First-principles data

HSE06 ΔSCF on r²SCAN+rVV10 geometries run on hydroxylated MgO(111) surface with 13.1 bridging OH groups per nm², Mg atom (in C5H5Mg; bonded to 5 C, and to 3 O of the surface) of the adsorbed product of the step O-H* + MgCp2 → O-Mg(C5H5)* + CpH, coverage 1.09 per nm² (remark: not checked against measurements; the product may have lower forms) finished: core-level Mg 2p3/2 binding-energy shift (relative to Mg bonded to 10 C in gaseous MgCp2) = -3.90 eV